Calculated properties

Formula  Symmetry  Case  Method  Remark  Result
cubic diamond (C)  -  Ge-Mg pair (Ge_C–Mg_C), net magnetization 1 μB (q = -1), 0 μB (q = -2)  HISS  it has rearranged away from the named sites; the pair isn't bound at some charges  total mass-weighted distortion ΔQ (-1/-2) 0.96 amu^½ Å; ΔR_max between charge states -1 and -2 0.12 Å
a-SiO2 (4.1 OH/nm²)  -  N atom (in C11H24N3Zr; bonded to 2 C and Zr; N-C 1.44 Å, N-Zr 2.08 Å) of reacted ZrCp(NMe2)3 (turned into C11H24N3Zr (with H from the slab, on O)), at a coverage of 0.69/nm²  PBEsol ΔSCF on r2SCAN+rVV10 geometries  not checked against measurements; one small patch, and a learned potential made the glass; the surface is metastable, as it has a lower form; other products may be lower  N 1s CLS relative to gas-phase ZrCp(NMe2)3 reference (N bonded to 2 C and Zr, mean over 3 atoms) -0.49 eV
orthorhombic MoN  Pnma, orthorhombic  interstitial Zn (Zn_i) diffusion, a > c > b  PBEsol on r2SCAN geometries  not checked against measurements; the perfect host can distort, which makes this less sure  diffusion barrier along [010] 1.91 eV; migration energy in the (100) plane 1.97 eV; E_m (3D) 3.15 eV; formation energy of the highest transition state for Zn migration, referenced to bulk Zn 9.11 eV
nitrogen adatom on molybdenum (100)  -  -  r2SCAN+rVV10  not checked against measurements; the slab's magnetism may be an artefact  atomic adsorption energy with respect to the isolated atom (negative means binding) -7.379 eV
hexagonal MoC  P-6m2, hexagonal  brittle cleavage parallel to the (11-20) crystallographic plane, WC structure, interlayer spacing of 1.46 Å at the cut, mixed Mo/C termination on both faces  r2SCAN+rVV10 on r2SCAN geometries  not checked against measurements  relaxed W_sep (1×1 cell, total for the two surfaces) 7.86 J/m²; ideal work of separation W_sep to create two unrelaxed surfaces 8.87 J/m²; peak cohesive stress in unrelaxed cleavage, approximated by the stress at r2SCAN's peak-stress opening 62.9 GPa
orthorhombic TiSi2  Cmcm, orthorhombic  Co dopant on a Ti site, rich limits from the elemental reference phases or the onset of spontaneous vacancy formation, neglecting secondary compound phases  optB86b-vdW on r2SCAN geometries  not checked against measurements  Co impurity formation energy in the Ti-rich limit, referenced to bulk Co 2.33 eV; Co impurity formation energy in the Si-rich limit, referenced to bulk Co 0.63 eV
luzonite Ga3AlAs4  -  Mn at an interstitial site, ordered alloy  r2SCAN with HSE06 band edges  a lower state may be missing; less sure for a partly filled d or f shell  (+2/+1) defect level above the top of the valence band 1.05 eV; (+2/+1) defect level below the bottom of the conduction band 0.62 eV; (+1/0) defect level above the top of the valence band 1.49 eV; (+1/0) defect level below the bottom of the conduction band 0.18 eV
the aqueous cleavage of the Ge-Si bond of GeH2(SiH3)-SiH3 (a cluster model of SiGe) by HF2⁻  -  1 further explicit water, etchant at 1 mol/L, direct path with no adduct  ωB97M-V/C-PCM//B3LYP-D4  this method missed its lab check; the change with temperature is unreliable; with so few waters the barrier may be far off; ωB97M-V's barriers for Ge and SiGe are far above those from measured etch rates  per-bond log10 TST rate (rate in s⁻¹) for 1 M etchant at T = 80 °C -11.9
Cu substituting for Al at the Σ5 (210)[001] symmetric tilt grain boundary in NiAl with the CsCl structure  -  solute on the Al site 1.9 Å away from the interface plane, boundary area of 0.73 nm² per solute atom  r²SCAN  not checked against measurements  segregation energy relative to a substitutional site in bulk NiAl (negative = favorable segregation) -0.05 eV
bond cleavage in RhCl(CO)2* yielding Rh(CO)2* and Cl* on the Al/Rh-terminated (110) facet of RhAl decorated with Rh adatoms at 15.8 nm⁻²  -  lateral cell area: 1.01 nm²  harmonic transition-state theory on optB88-vdW//rev-vdW-DF2  the same calculation in rev-vdW-DF2 missed its lab check on clean surfaces' barriers; may be too fast, as any rise to the separated fragments isn't counted  log10 of the probability of reaction per surface impingement from the gas at 300 °C 0.0
AlN  -  Mg-Mg pair (Mg_Al–Mg_Al), charge +1, spin 3/2, about C1 symmetry, nucleus: N with 2 Al at 1.87 to 1.88 Å and 2 Mg at 2.05 to 2.09 Å, with the most spin  r2SCAN on HSE06 geometries  -  e²Qq/h (¹⁴N) 4.61 MHz; spin density integrated over the atom's Voronoi cell 0.615 electrons
Cu  Fm-3m  adsorbed atomic I on the (100) surface, unreconstructed, with the step along [011], on the vicinal (9 -1 1) surface with terraces 11.4 Å wide, one I per 7.6 Å of step, with I at the step, bonded to 2 Cu of the step's edge and 1 Cu of the step's foot  PBEsol  converged only to about 0.04 eV  WF shift vs. the pristine surface 0.03 eV
clean β-Ga2O3(010) slab  -  F atom (in C4F5; bonded to C; F-C 1.39 Å; one of 4 alike) of reacted hexafluorobutadiene (split into F (on Ga) and C4F5 (on Ga and O)), at a coverage of 0.73/nm²  r2SCAN ΔSCF on r2SCAN+rVV10 geometries  its lab check passed, but had no case like this; the surface is metastable, as it has a lower form; other products may be lower  F 1s binding energy (referenced to the vacuum level of the adsorbate-free surface, calibrated to one measured line) 691.83 eV
aqueous cleavage of the Si-Si bond of SiH2-SiH2 in the ring SiH2(SiH2)5 (a cluster model of amorphous silicon) by HF  -  1 M etchant, 3 more waters treated explicitly, associative channel  ωB97M-V/SMD//B3LYP-D4  this method missed its lab check; the change with temperature is unreliable  Δ‡G at 80 °C (greatest increase from the reactants or any preceding local minimum) 108.6 kJ mol⁻¹; per-bond log10 TST rate (rate in s⁻¹) for 1 M etchant at T = 80 °C -3.2
Si  -  Ca at an interstitial site, charge 0, spin 1, about C3v symmetry, nucleus: Si with 4 Si at 2.33 to 2.49 Å and 1 Ca at 2.82 Å, 2.82 Å from the atom with the most spin, mean of 3 alike  HSE06  probably depends on the cell's size; rough, as it's sensitive to the k-mesh; the isotropic part lacks core polarization  isotropic HFCC of ²⁹Si 0.28 MHz; ²⁹Si dipolar hyperfine coupling T (A∥ = a_iso + 2T) -2.15 MHz
hydroxylated monoclinic HfO2(-111), with 2.3 terminal OH, 2.3 bridging OH and 2.3 H2O per nm²  -  C atom (in C12H33HfN4; bonded to 3 H and N; C-N 1.47 Å) of reacted Hf(NEtMe)4 (turned into C12H33HfN4 (with H from the slab, on Hf and O)), coverage 0.76 per nm²  r2SCAN ΔSCF on r2SCAN+rVV10 geometries  its lab check passed, but had no case like this; other products may be lower  C 1s binding energy (referenced to the vacuum level of the adsorbate-free surface, calibrated to one measured line) 290.77 eV
Si dangling bond (backed by three C) with added S near the interface of nitrided SiO2 on the polar faces of 4H-SiC  -  4H-SiC (0001) Si-face/SiO2 after nitridation, interface 1, 0.7 Å into the 4H-SiC  HSE06  one site in one model; its depth differs with its charge  net spin magnetic moment in charge state 0 1 Bohr magnetons; nearest-neighbour distance of the S atom (S–Si), q = 0 2.093 Å; IAO partial charge on S (charge state 0) -0.18 e; peak single-atom spin from Hirshfeld population analysis, on S, in the 0 charge state 0.77 Bohr magnetons
polar orthorhombic (Pca21) HfO2 with Y on 6.25% of the cation sites and compensating vacancies on 1.56% of the O sites  -  (111) epitaxial film, biaxial strain of -1%, alloy modelled by one Hf30Y2O63 SQS, spatially uniform switching by oxygen transit through the metal planes, via Pbcm  PBEsol  not checked against measurements  ferroelectric switching energy barrier 159.6 meV per formula unit; end-point energy difference of the switching path (final minus initial) at fixed dopant arrangement 5.9 meV per formula unit; switched charge density along c divided by two (P_s) 66.5 μC cm⁻²
antipolar orthorhombic (Pbca) Hf0.5Zr0.5O2 co-doped with 3.12 cat.% Sr and 6.25 cat.% Ta  -  fully relaxed, single Zr15Hf14Ta2SrO64 SQS  r2SCAN+rVV10  not checked against measurements  calculated energy band gap (counting any defect levels) 4.07 eV
the product complex of the gas-phase silylation Zr(N(CH3)2)4 + Si2H6 → Zr(N(CH3)2)3(SiH3) + SiH3N(CH3)2  -  singlet  ωB97M-V//ωB97X-D3(BJ)  not checked against measurements  enthalpy relative to the separated reactants at 298 K -13.8 kJ mol⁻¹
cubic Sc2O3  -  N-Zr pair (N_O–Zr_Sc), charge -2, on the Sc site with 6 O at 2.08 to 2.16 Å, atom: Zr with 5 O at 2.08 to 2.38 Å and 1 N at 2.10 Å, part of the defect  HSE06 ΔSCF on r2SCAN geometries  such values missed their lab check, which had only other elements  Zr 3d core-level shift with respect to Zr_Sc in the +1 charge state -2.96 eV
amorphous InGaZnO4 (cooled at 270 K/ps)  -  metal with a share of the trapped electrons at interstitial H (charge -1; with two electrons trapped on metals)  LAK on r2SCAN geometries  such values missed their lab check, which had only other elements; a learned potential made the glass; some sites may ionize in a larger cell; some sites aren't minima in HSE06; some sites include a lasting rearrangement of the glass; most sites are probably less stable than at charge +1  mean absolute ¹¹⁵In NQCC (C_Q) for 38 sites occupied by In 308 MHz; ¹¹⁵In nuclear quadrupole coupling constant C_Q (absolute value, minimum over 38 indium sites) 105 MHz; highest absolute value of C_Q(¹¹⁵In) across 38 sites occupied by indium 545 MHz; variability (1 SD) in the magnitude of the ¹¹⁵In QCC (C_Q) across 38 In-occupied sites 83 MHz; ¹¹⁵In C_Q magnitude (mean of the 18 sites with 4 O neighbors) 287 MHz
cubic Y2O3  -  Sb at an interstitial site, lowest-energy structure on the migration pathway  r²SCAN  a rival form or path lies close; not checked against measurements  relaxation volume for q = -1, E_F at the VBM 28.6 Å³; relaxation volume in charge state -1 with the Fermi level at the conduction band minimum 24.2 Å³
β-ZrF4(-111)  -  ligand transfer F* + AlH(CH3)2 → H* + AlF(CH3)2, which hands H to a top Zr atom (originally bonded to 6 F), 1.80 nm² cell  r2SCAN+rVV10  not checked against measurements  E_ads before reaction (negative = bound) -1.60 eV; energy of the separated products relative to the separated reactants 0.55 eV; energy of reaction from the isolated reactants to the adsorbed products, without desorption -1.23 eV; desorption energy of the gaseous reaction product 1.77 eV; reaction energy from the separated reactants to the separated products, in the surface's lowest form found 0.43 eV